Calculated properties

Crystal  Symmetry  System  Method  Remark  Result
single Co adatom on Co(0001) under 3% biaxial compressive strain  -  -  r2SCAN+rVV10  this method missed its lab check on metal adatoms  adsorption energy from the free atom (negative if bound) -3.902 eV
aqueous GeH(SiH3)2-H  -  before any attack on the bond shown by the dash  B3LYP-D4/C-PCM  -  Ge-H distance (bond to the leaving group) 1.545 Å
thermal ALD cycle Mo(PF<sub>3</sub>)<sub>6</sub> → purge → Si<sub>2</sub>Cl<sub>6</sub> → purge → H<sub>2</sub> → purge for MoSi<sub>2</sub> on Si-terminated MoSi<sub>2</sub>(112) of the tetragonal phase  -  doses: 10 Pa for 2 s then 100 Pa for 10 s then 100 Pa for 10 s, with 5 s purges  a mean-field microkinetic model on RPBE//rev-vdW-DF2 (worse than guessing on published processes)  this model missed its lab check; no growth of MoSi2; that may be false, as this functional puts deposition too far uphill  net Mo growth per cycle (400 °C) 0.00 atoms/nm²; net Si growth per cycle (400 °C) 0.00 atoms/nm²
non-crystalline Ga-Zn oxide of metal composition Ga:Zn = 1:5  -  Zn atom (bonded to 4 O; 3.88 Å from the defect) (the higher in coupling of 2 such) at an O vacancy holding one H (charge -1; as H on metal; the missing O was bonded to 4 Zn; nearest metals Zn at 1.8 Å, Zn at 1.8 Å, Zn at 2.2 Å, Zn at 2.7 Å and Zn at 3.3 Å)  r²SCAN  such values missed their lab check; a learned potential made the glass; metals trap two of the electrons, and in HSE06 such forms are almost never as stable as charge +1  quadrupole coupling C_Q of ⁶⁷Zn 10.5 MHz; field-gradient asymmetry η 0.75
Al–Cl bond cleavage in Al(N(CH<sub>3</sub>)<sub>2</sub>)Cl* to give Al(N(CH<sub>3</sub>)<sub>2</sub>)* and Cl* on Al-terminated Al<sub>3</sub>Ta(110)  -  -  harmonic transition-state theory on RPBE//rev-vdW-DF2  -  log10 of the forward rate constant in s⁻¹ (200 °C) 4.8; log10 of the forward rate constant in s⁻¹ (300 °C) 6.1; log10 of the forward rate constant in s⁻¹ (400 °C) 7.0; log10 of the backward rate constant in s⁻¹ (300 °C, per site at unit coverages) 12.7
β-Si<sub>3</sub>N<sub>4</sub>(0001) (NH<sub>2</sub>: 6.0 nm⁻², NH: 6.0 nm⁻²)  -  band of the wag of CH2 bonded to C and N (mixed with the umbrella of CH3 bonded to C; 2 modes per cell) at the reacting site after the step N-H* + Hf(NEtMe)4 → N-Hf(NEtMe)3* + HNEtMe, 1.5 nm² surface cell  r2SCAN+rVV10  such values missed their lab check in r2SCAN+rVV10; the product may have lower forms  harmonic wavenumber (intensity-weighted mean) 1384 cm-1
pristine RuAl(110)  -  surface Ru atom (bonded to 6 Al and 4 Ru, and to N of the adsorbate; 0.2 Å above the adsorbate-free surface's top heavy atom) beside intact adsorbed HNEtMe, θ = 1.00 nm⁻²  r2SCAN+rVV10  -  shortest bond length Ru-Al 2.58 Å; longest bond length Ru-Al 2.67 Å; shortest bond length Ru-Ru 2.98 Å; longest bond length Ru-Ru 3.09 Å; bond length Ru-N (to the adsorbate) 2.28 Å
pristine TiN(100)  -  tricarbonyl(cycloheptatriene)molybdenum adsorbed on a full inhibitor layer of acetic acid (bound by AcOH → C2H3O2* + ½ H2; 5.6 per nm²), surface cell area 1.78 nm²  optB88-vdW//r2SCAN+rVV10  not checked against measurements  molecular adsorption energy (negative if bound) -0.75 eV
WSSe/MoSe<sub>2</sub> heterobilayer with AbA BcB stacking (top layer Se-W-S from the bottom up)  -  sites labeled bottom to top, uppercase for anions and lowercase for cations, strained to the same lattice parameter  HSE06 on r2SCAN+rVV10 geometries  not checked against measurements  theoretical band gap 1.7 eV
atomic O adsorbed on α-quartz SiO2(0001) with 9.7 geminal silanols per nm²  -  coverage 0.70 per nm²  rev-vdW-DF2//r2SCAN+rVV10  the same calculation in r2SCAN+rVV10 missed its lab check; at best metastable, as a reacted form is lower in r2SCAN+rVV10; a bond of the surface opens  adsorption energy (negative if bound) -1.45 eV; adsorption energy (against half a free O2 molecule) 1.63 eV
H-passivated Si(100)-2×1 with each dimer atom bonded to one H  -  reaction Si-H* + Ru(dmbd)(CO)3 → Si-Ru(CO)3(dmbd·H)* (Ru(dmbd)(CO)3 = tricarbonyl(2,3-dimethylbutadiene)ruthenium), 1.18 nm² supercell, gas pressure 10 Pa  transition-state theory on HSE06-D3(BJ)//r2SCAN+rVV10  r2SCAN+rVV10 missed its lab check on sticking probabilities; the product can fall back, so it assumes a further step that takes 1 s; the saddle may be that of another motion  log10 of the net rate per site in s⁻¹, ignoring competing reactions (150 °C) -11.2; log10 of the net rate per site in s⁻¹, ignoring competing reactions (250 °C) -9.9; log10 of the net rate per site in s⁻¹, ignoring competing reactions (350 °C) -10.4; log10 of the net rate per site in s⁻¹, ignoring competing reactions (450 °C) -10.8
interstitial O in a non-crystalline In-Ga-Zn mixed oxide (In:Ga:Zn = 10:1:1 by moles of metal)  -  at a site where it rests at charge 0 as a peroxide ion, with O bonded to Ga at 1.86 Å, In at 2.40 Å, and O bonded to Zn at 2.19 Å, In at 2.20 Å, In at 2.22 Å  HSE06 (relaxed in HSE06)  a learned potential made the glass; not checked against measurements, and a related check on crystals missed; one site in one model  effective correlation energy U 0.30 eV
star-C4 adsorbed on Si-terminated tetragonal WSi2(112)  -  star-C4: three bare carbon atoms around a fourth  rev-vdW-DF2  the surface itself rearranges  net Bader charge on the adsorbate -4.47 e; work function change on adsorption (one adsorbate per 1.24 nm²) 0.00 eV; highest harmonic wavenumber of the adsorbate 1248 cm-1
the reaction cyclo[CH(SiH3)CHCHCHCH]* → cyclo[CH(SiH2)CHCHCHCH]* + H* on Si-terminated TiSi(210) (axes b < c < a)  -  -  harmonic transition-state theory on r2SCAN+rVV10//rev-vdW-DF2  the same calculation in rev-vdW-DF2 missed its lab check on barriers  log10 of the forward rate constant in s⁻¹ (200 °C) 11.5; log10 of the forward rate constant in s⁻¹ (300 °C) 11.8; log10 of the forward rate constant in s⁻¹ (400 °C) 12.0; log10 of the backward rate constant in s⁻¹ (300 °C, per site at unit coverages) 10.8; log10 of the reaction probability per collision from the gas (300 °C) 0.0
polar orthorhombic (Pca21) HfO2 with Ga on 18.8% of the cation sites and compensating vacancies on 4.69% of the O sites  -  stress-free, one quasi-random Hf26Ga6O61 cell, lowest unconstrained path found for polarization reversal in 32 formula units  HSE06 on r2SCAN+rVV10 geometries  -  theoretical band gap (at the transition state) 5.1 eV
InGaZnO<sub>4</sub> in the amorphous phase  -  O atom (bonded to 2 In, 1 Ga and 1 Zn; 3.63 Å from the defect) at an O vacancy (charge 0; the missing O was bonded to 3 In and 1 Ga; nearest metals Ga at 1.8 Å, In at 2.0 Å, In at 2.3 Å, In at 2.6 Å and Ga at 3.6 Å)  r²SCAN  not checked against measurements; a learned potential made the glass; it may ionize in a larger cell; with the core hole its sign may differ  initial-state O 1s binding-energy shift (relative to its element's mean in the defect-free film) 0.02 eV; initial-state O 1s binding-energy shift (relative to the same atom without the defect) 0.07 eV
toluene adsorbed on bare Cu(111)  -  not dissociated, surface concentration 1.14E14 cm-2  r2SCAN+rVV10  -  shortest bond from adsorbate C to surface Cu 2.52 Å; largest change in C-C bond length on adsorption 0.010 Å
Li3Zn2Sn4  P63/mmc  r2SCAN structure  GGA-PBEsol  -  mean Fermi velocity 6.60 ×10⁵ m/s
the aqueous conversion of [NbO(NH2OH)(OH)3(H2O)] (distorted octahedral, singlet, ligand bound by 1 O on N, protonated at amine N) to [NbO(NH2O)(OH)2(H2O)2] (pentagonal bipyramidal, singlet, ligand bound by 1 O on N and 1 amine N)  -  balanced by liquid water; ligand, in any protonation state: hydroxylamine  LC-ωPBE-D3(BJ)/SMD//B3LYP-D4 with no outer waters  not checked against measurements  standard Gibbs energy change at 25 °C -3.1 kJ/mol
amorphous In-Ga-Zn oxide (In:Ga:Zn = 2:1:1)  -  O atom (bonded to 1 In and 2 Ga; 2.84 Å from the defect) at an O vacancy holding one H (charge +1; as H on metal; the missing O was bonded to 3 In and 1 Zn; nearest metals In at 1.9 Å, In at 2.2 Å, In at 2.3 Å, Ga at 3.5 Å and Zn at 3.5 Å)  r²SCAN  such values missed their lab check; a learned potential made the glass; includes a lasting rearrangement of the glass  quadrupole coupling C_Q of ¹⁷O 4.92 MHz; field-gradient asymmetry η 0.29
Al(CH<sub>3</sub>)<sub>3</sub>Br on Al-terminated Al<sub>3</sub>Ti(110)  -  -  r2SCAN+rVV10//rev-vdW-DF2  the same calculation in rev-vdW-DF2 missed its lab check  formation energy (against Al(s), HBr(g), CH4(g) and H2(g)) -0.07 eV
gas-phase dissociative electron attachment e⁻ + Te(tBu)2 → Te(tBu) + tBu⁻  -  -  r2SCAN-D4//ωB97X-D3(BJ)  not checked against measurements  thermochemical threshold energy at 0 K 1.88 eV
Pca2₁ ZrO<sub>2</sub> with 6.25% Sc on cation sites, compensated by vacancies on 1.56% of O sites  -  in-plane lattice fixed to the polar phase's (111) plane at -2% biaxial strain, most stable orientation of this phase, one Zr<sub>30</sub>Sc<sub>2</sub>O<sub>63</sub> special quasirandom structure  GGA-PBEsol  not checked against measurements  energy relative to the polar Pca21 film -1.0 meV per formula unit
clean Ru(0001) surface  -  HfCl4 adsorbed on a full inhibitor layer of methanesulfonic acid (bound by MeSO3H → CH3SO3* + ½ H2; 5.7 per nm²), surface cell area 1.57 nm²  transition-state theory on optB88-vdW//r2SCAN+rVV10  not checked against measurements; with estimated vibrations  Arrhenius activation energy of molecular desorption (250 °C) 1.52 eV; log10 of the rate constant of molecular desorption in s⁻¹ (150 °C) -1.1; log10 of the rate constant of molecular desorption in s⁻¹ (250 °C) 2.4; log10 of the rate constant of molecular desorption in s⁻¹ (350 °C) 4.7
atomic H adsorbed on Si-terminated CoSi2(111) precovered with 6.3 I per nm²  -  1.12 nm² cell  rev-vdW-DF2  this method missed its lab check on clean surfaces; the layer rearranges into a lower form than its reference  formation energy (against H2(g)) -0.27 eV; change in adsorption energy from the clean surface (positive if weaker) 0.09 eV
rutile TiO<sub>2</sub>  -  (110) film at -1% biaxial strain, space group Imma, the ideal rutile cell's axes a ≤ b, single domain at 0 K and fixed strain  r2SCAN+rVV10 with PBEsol's Born charges and ε∞  this method missed its lab check; undoped rutile TiO2 comes out much too soft  permittivity between fields of ±1 MV/cm (normal to the film) 240; polarization induced by 1 MV/cm (normal to the film) 21.14 μC/cm²; energy density stored at 1 MV/cm (normal to the film) 8.75 J/cm³
Hf2InC MAX phase  P63/mmc  r2SCAN structure  PBEsol + Boltzmann transport with a constant relaxation time  the same calculation in r2SCAN missed its lab check on Hall coefficients for a constant mean free path; the mean Hall coefficient's sign depends on the scattering that is assumed; so anisotropic that a polycrystal's value can lie far from the mean  ordinary weak-field Hall coefficient at 295 K (negative if electron-like) (field along a) -3.49 ×10⁻¹⁰ m³/C; ordinary weak-field Hall coefficient at 295 K (negative if electron-like) (field along c) 2.08 ×10⁻¹⁰ m³/C; ordinary weak-field Hall coefficient at 295 K (negative if electron-like) (averaged over directions) -1.64 ×10⁻¹⁰ m³/C
Si on Mo's site in a stack of amorphous Al2O3 between Mo(110) electrodes  -  at interface 1 in the electrode's terminating plane, bound to 3 Al + 10 Mo, defect density 8.9×10¹³ per cm²  r²SCAN  one site in one model; includes a wider rearrangement of the stack; not checked against measurements  formation energy at the electrode's Fermi level (against Si and bcc Mo) -0.66 eV
decomposition of surface-bound MoOCl<sub>4</sub> to surface-bound MoOCl<sub>3</sub> and chlorine adatom on Mo(110)  -  -  rev-vdW-DF2  the saddle has no imaginary mode on a rigid slab; it probably has a faster way to split; the saddle is mainly another motion than the bond's breaking  Mo-Cl distance in the transition state (breaking bond) 2.58 Å; net Bader charge on the adsorbate in the transition state -2.28 e; zero-point correction to the forward barrier 0.00 eV
gas-phase dissociative ionization e⁻ + GeCl(OEt) → GeCl⁺ + OEt + 2 e⁻  -  -  B2GP-PLYP-D3(BJ)//ωB97X-D3(BJ)  not checked against measurements; a structure keeps a stray imaginary mode  thermochemical threshold energy at 0 K 11.34 eV
VOCl<sub>3</sub> + H<sub>2</sub> → VH(OH)Cl<sub>3</sub> (addition, gas phase)  -  -  CCSD(T)//ωB97X-D3(BJ)  not checked against measurements  reaction enthalpy at 298 K 117.2 kJ/mol
free-standing Hf<sub>0.5</sub>Zr<sub>0.5</sub>O<sub>2</sub> slab (parent phase: polar orthorhombic Pca21, orientation: (001), cation layers: 6)  -  P along c, Hf and Zr ordered on alternate planes, adsorption of 1 × (Cl⁻ on the positive side, H⁺ on the negative side) per 26 Å²  one-shot HSE06 on r2SCAN+rVV10 orbitals and geometries  not checked against measurements; rough, as the bare film leaves this phase  energy change from the bare film (per pair of charges put on the faces, taking up HCl, negative if favorable) -1.049 eV